DFT results

* reaction IrCp(CO)2* → Ir(cyclo[CCHCHCHCH])(CO)2* + H* on Ir(111) precovered with 1.2 (Cp) per nm², surface cell area 1.61 nm²: r2SCAN+rVV10//rev-vdW-DF2 (remark: the same calculation in rev-vdW-DF2 missed its lab check on clean surfaces' barriers; an adsorbate's ring lies on the surface, and has nearly left its metal) intrinsic activation energy of the surface step, from the adsorbed reactant 0.66 eV